{"compound": "alpha-quartz-type CO₂", "system": "P = 4 GPa", "method": "DFT-PBEsol", "ΔH relative to P41212 [meV atom⁻¹]": 72.01}
{"compound": "beta-quartz SiO₂", "system": "P = 4 GPa", "method": "DFT-PBEsol", "ΔH relative to P41212 [meV atom⁻¹]": 18.61}